DFT results

Compound; System; Method; Remark; Impurity segregation energy at its preferred segregation site, relative to its preferred site in bulk ruthenium (negative if bound) [eV]
Sn-decorated (11-22)[1-100] symmetric tilt grain boundary in hcp Ru; solute coverage 1.06 atoms/nm²; RPBE; the same calculation in r2SCAN missed its lab check; -0.53